| crystal | space group | system | functional | energy relative to the unstrained cell [meV/atom] | mean in-plane stress, positive in tension [GPa] |
|---|---|---|---|---|---|
| orthorhombic Ru₃CoAgAl₄ | Fmm2 | +3.6% biaxial strain in the (001) plane | SevenNet-l3i5 (machine-learned potential) | 18.77 | 5.924 |
| monoclinic Mg₄La₄N₄SO₃ | Cm | +1.5% biaxial strain in the (001) plane | PET-OMAD-S+D3(BJ) (machine-learned potential) | 3.926 | 1.651 |